{"compound": "acetic acid adsorbed on TiN(111), with a full layer of O in the places of the next N, and H on one O in three", "system": "coverage 1.08 per nm², intact", "method": "r2SCAN+rVV10", "remark": "an idealized termination", "net Bader charge on the adsorbate [e]": -0.01, "work function change on adsorption [eV]": 0.00}
{"compound": "Si(OEt)4 adsorbed on Si0.5Ge0.5(100)-(2×1), with one Cl on each dimer atom", "system": "coverage 0.82 per nm², intact", "method": "r2SCAN+rVV10", "remark": "one random arrangement of the alloy", "net Bader charge on the adsorbate [e]": 0.01, "vacuum level shift on adsorption [eV]": -0.16}
{"compound": "RuOCp adsorbed on Ru(10-11)", "method": "rev-vdW-DF2", "net Bader charge on the adsorbate [e]": -0.50, "work function change on adsorption (one adsorbate per 0.93 nm²) [eV]": -0.99, "highest harmonic wavenumber of the adsorbate [cm-1]": 3156}
{"compound": "atomic H on CN-precovered Ir(111) (6.8 CN/nm²)", "system": "surface cell area 1.03 nm²", "method": "rev-vdW-DF2", "remark": "the layer rearranges into a higher form than its reference, and a lower one may exist; the search may have missed a lower arrangement of the layer", "net Bader charge on the adsorbate [e]": 0.00, "work function change on adsorption [eV]": 0.40, "highest harmonic wavenumber of the adsorbate [cm-1]": 2124}
{"compound": "adsorbed cyclo-C(O)CH2CHCHCHCHCH2CH on the (111) surface of copper", "method": "rev-vdW-DF2", "net Bader charge on the adsorbate [e]": -0.69, "work function change on adsorption (one adsorbate per 0.9 nm²) [eV]": -1.20, "highest harmonic wavenumber of the adsorbate [cm-1]": 3039}
{"compound": "Al/Ir-terminated IrAl(110) with adsorbed cyclo-C(CC)CCHCHCH", "method": "rev-vdW-DF2", "net Bader charge on the adsorbate [e]": -1.47, "work function change on adsorption (one adsorbate per 1.02 nm²) [eV]": -0.41, "highest harmonic wavenumber of the adsorbate [cm-1]": 3137}
{"compound": "Rh(CH2CHCH2)(CO) adsorbed on Rh(111)", "method": "rev-vdW-DF2", "net Bader charge on the adsorbate [e]": 0.02, "work function change on adsorption (one adsorbate per 1.01 nm²) [eV]": -0.62, "highest harmonic wavenumber of the adsorbate [cm-1]": 3121}
{"compound": "MoCl adsorbed on Mo(321) precovered with 16.2 Si per nm²", "system": "1.11 nm² cell", "method": "rev-vdW-DF2", "net Bader charge on the adsorbate [e]": 0.02, "work function change on adsorption [eV]": 0.41, "highest harmonic wavenumber of the adsorbate [cm-1]": 358}
{"compound": "imidazole adsorbed on amorphous SiO2 with 4.1 F per nm²", "system": "coverage 0.69 per nm², intact", "method": "r2SCAN+rVV10", "remark": "distant slab atoms move, so it may depend on the cell's size; one small patch, and a learned potential made the glass; the surface is metastable, as it has a lower form", "net Bader charge on the adsorbate [e]": 0.07, "vacuum level shift on adsorption [eV]": -0.56}
{"compound": "Ti(CH2)(CH3)Cp2 adsorbed on Si-terminated C54-TiSi2(111)", "method": "rev-vdW-DF2", "net Bader charge on the adsorbate [e]": -0.67, "work function change on adsorption (one adsorbate per 1.82 nm²) [eV]": -0.71, "highest harmonic wavenumber of the adsorbate [cm-1]": 3163}
{"compound": "Si(OEt)4 adsorbed on amorphous Si3N4 with 4.3 NH2 and 4.3 NH per nm²", "system": "adsorbed without dissociation, 0.86/nm²", "method": "r2SCAN+rVV10", "remark": "one small patch, and a learned potential made the glass; the surface is metastable, as it has a lower form", "net Bader charge on the adsorbate [e]": -0.03, "vacuum level shift on adsorption [eV]": -0.19}
{"compound": "cyclo[CH(SiH2)CHCHCHCH] on Si-terminated IrSi(011) (axes b < a < c)", "method": "rev-vdW-DF2", "net Bader charge on the adsorbate [e]": -0.67, "work function change on adsorption (one adsorbate per 1.57 nm²) [eV]": -0.48, "highest harmonic wavenumber of the adsorbate [cm-1]": 3105}
{"compound": "Ti(CH2)Cl3 adsorbed on Al-terminated γ-TiAl(110)", "method": "rev-vdW-DF2", "net Bader charge on the adsorbate [e]": -2.61, "work function change on adsorption (one adsorbate per 1.37 nm²) [eV]": 0.31, "highest harmonic wavenumber of the adsorbate [cm-1]": 2931}
{"compound": "MeSO3H adsorbed on amorphous Si2N2O with 1.7 NH2, 3.4 OH and 3.4 NH per nm²", "system": "coverage 0.85 per nm², intact", "method": "r2SCAN+rVV10", "remark": "one small patch, and a learned potential made the glass; the surface is metastable, as it has a lower form; at best metastable, as a reacted form is lower in r2SCAN+rVV10", "net Bader charge on the adsorbate [e]": -0.03, "vacuum level shift on adsorption [eV]": 0.42}
{"compound": "Zr(NMe2)4 adsorbed on hydroxylated monoclinic ZrO2(-111), with 4.5 bridging OH per nm²", "system": "adsorbed without dissociation, 0.75/nm²", "method": "r2SCAN+rVV10", "remark": "a bond of the surface opens", "net Bader charge on the adsorbate [e]": 0.07, "vacuum level shift on adsorption [eV]": -0.36}
{"compound": "SiClOH/Mo5Si3(110) (Si-terminated)", "method": "rev-vdW-DF2", "net Bader charge on the adsorbate [e]": -0.18, "work function change on adsorption (one adsorbate per 1.01 nm²) [eV]": -0.05, "highest harmonic wavenumber of the adsorbate [cm-1]": 3707}
{"compound": "iPrOH adsorbed on hydroxylated monoclinic HfO2(-111), with 2.3 terminal OH and 2.3 bridging OH per nm²", "system": "coverage 0.76 per nm², intact", "method": "r2SCAN+rVV10", "net Bader charge on the adsorbate [e]": 0.02, "vacuum level shift on adsorption [eV]": -0.45}
{"compound": "atomic O adsorbate on the Si termination of CoSi2(111) after preadsorption of SiCl to a surface density of 5.4 per nm²", "system": "surface cell area 1.12 nm²", "method": "rev-vdW-DF2", "net Bader charge on the adsorbate [e]": -1.34, "work function change on adsorption [eV]": 0.08, "highest harmonic wavenumber of the adsorbate [cm-1]": 729}
{"compound": "HfCl4/Ge(100)-(2×1) with SH and H on opposite ends of each dimer and every SH on the same side of the row", "system": "adsorbed without dissociation, 0.78/nm²", "method": "r2SCAN+rVV10", "net Bader charge on the adsorbate [e]": -0.14, "vacuum level shift on adsorption [eV]": 0.84}
{"compound": "AlH3I/Al3Ti(110) (Al-terminated)", "method": "rev-vdW-DF2", "remark": "some starts fell apart, so it may be short-lived", "net Bader charge on the adsorbate [e]": -1.77, "work function change on adsorption (one adsorbate per 1.4 nm²) [eV]": 0.19, "highest harmonic wavenumber of the adsorbate [cm-1]": 1298}
{"compound": "SiH(NMe2)3 adsorbed on a free monolayer of MoS2, with one top S in 16 missing", "system": "adsorbed without dissociation, 0.72/nm²", "method": "r2SCAN+rVV10", "remark": "the gap nearly closes, so it's sensitive to the cell and method", "net Bader charge on the adsorbate [e]": 0.02, "vacuum level shift on adsorption [eV]": -0.33}
{"compound": "ruthenocene on a clean aluminum (111) surface", "system": "adsorbed without dissociation, 0.91/nm²", "method": "r2SCAN+rVV10", "remark": "some Bader basins are ill defined", "net Bader charge on the adsorbate [e]": -0.03}